First-principles data

According to r²SCAN, MgPbSnS3 in P3m1 (remark: doubtful: it includes the strain energy of another functional's geometry) has a formation energy per atom of -0.85 eV per atom.
At the rMS-RPBEl level, Sc6Ag5AuAl6 in P3 (remark: doubtful: it includes the strain energy of another functional's geometry) shows a formation energy per atom of -0.51 eV per atom.